ReCuPb2O6 [P-1, triclinic] by DFT (r2SCAN) => total magnetic moment per atom 0.00 μ_B/atom
Sn2La [P6/mmm, hexagonal] by DFT (PBE) => total magnetic moment per atom 0.00 μ_B/atom
Hf3Nb2N6 [P4/mmm] by DFT (r2SCAN) => total magnetic moment per atom 0.00 μ_B/atom
BaFeO4 [Pnma] by r²SCAN+U => total magnetic moment per atom 0.00 μ_B/atom
Ni2O3 [R-3c] by r²SCAN+U => total magnetic moment per atom 1.20 μ_B/atom
V2ThO7 [P6_3/mmc, hexagonal] by DFT (r2SCAN) => total magnetic moment per atom 0.00 μ_B/atom
ZnPtTa [P6_3/mmc, hexagonal] by DFT (PBE) => total magnetic moment per atom 0.00 μ_B/atom
PtPdBr4 [P-1, triclinic] by HSE06+D3 => total magnetic moment per atom 0.00 μ_B/atom
CuY3Li2Ge3 [Amm2, orthorhombic] by DFT (PBEsol) => total magnetic moment per atom 0.00 μ_B/atom
ThGe2O6 [C2/m, monoclinic] by hybrid DFT (HSE06) => total magnetic moment per atom 0.00 μ_B/atom
K5As2 [R-3m, rhombohedral] by r²SCAN+rVV10 => total magnetic moment per atom 0.00 μ_B/atom
GdIn4Te5 [I4/m] by r²SCAN+rVV10 (remark: the magnetic order is undecided) => total magnetic moment per atom 0.00 μ_B/atom
Mo3AsSe3 [P6_3/m, hexagonal] by DFT (PBE) => total magnetic moment per atom 0.10 μ_B/atom
Ir2ScLu2 [R-3, rhombohedral] by DFT (r2SCAN) => total magnetic moment per atom 0.00 μ_B/atom
AcLa2S4 [I-42d, tetragonal] by DFT (r2SCAN) => total magnetic moment per atom 0.00 μ_B/atom
BaHfIr5B2 [P4/mmm] by DFT (PBE) => total magnetic moment per atom 0.00 μ_B/atom
iron antimonate [P2_12_12, orthorhombic] by r²SCAN+U => total magnetic moment per atom 0.00 μ_B/atom
MgCaLi2F6 [P2_1, monoclinic] by DFT (r2SCAN) => total magnetic moment per atom 0.00 μ_B/atom
NbSiCl8 [Immm] by r²SCAN+rVV10 => total magnetic moment per atom 0.00 μ_B/atom
zirconium trichloride [R-3c, rhombohedral] by r²SCAN+rVV10 => total magnetic moment per atom 0.25 μ_B/atom
TlGdMg2O5 [Cmcm] by DFT (r2SCAN) => total magnetic moment per atom 0.00 μ_B/atom
InCuNa2F7 [Imma, orthorhombic] by DFT (r2SCAN) => total magnetic moment per atom 0.00 μ_B/atom
Pb3Lu [Pmmn, orthorhombic] by DFT (r2SCAN) => total magnetic moment per atom 0.00 μ_B/atom
HfTh2ZnP2N8 [C2, monoclinic] by DFT (PBEsol) => total magnetic moment per atom 0.00 μ_B/atom
MnCoZnO3 [Cc, monoclinic] by r²SCAN+U => total magnetic moment per atom 0.00 μ_B/atom
CuBi2O2I3 [P2_1/m, monoclinic] by r²SCAN+rVV10 => total magnetic moment per atom 0.00 μ_B/atom
FeMo2B [Cmcm, orthorhombic] by DFT (PBE) => total magnetic moment per atom 0.00 μ_B/atom
scheelite-type sodium pertechnetate by DFT (PBE) => total magnetic moment per atom 0.00 μ_B/atom
V8AlSn [R-3m] by DFT (PBE) => total magnetic moment per atom 0.00 μ_B/atom
cubic elpasolite InKCs2Cl6 by r²SCAN+rVV10 => total magnetic moment per atom 0.00 μ_B/atom
CuBa2O3 [Immm, orthorhombic] by DFT (r2SCAN) => total magnetic moment per atom 0.00 μ_B/atom
Cr2ZnF6 [P2_1/c, monoclinic] by DFT (r2SCAN) => total magnetic moment per atom 0.00 μ_B/atom